Compound & Symmetry & Functional & Optical reflectivity R at 450 nm [%] & Optical reflectivity R at 550 nm [%] & Optical reflectivity R at 633 nm [%] & Optical reflectivity R at 650 nm [%] \\
\hline
CaPd2Ge & Pnma & r²SCAN & 46 & 52 & 48 & 48 \\